First-principles data

When gaseous ZrCl3(OPh) (name: trichloro(phenoxo)zirconium) is calculated with ωB97M-V//ωB97X-D3(BJ), the E(cation, optimized) − E(cation, neutral geometry) is -0.45 eV and the anion energy change on optimisation from the neutral molecule's geometry is -0.73 eV.